Simulation summary

We ran r²SCAN on LiBiSe2 in R-3m and found that its formation energy is -0.82 eV/atom.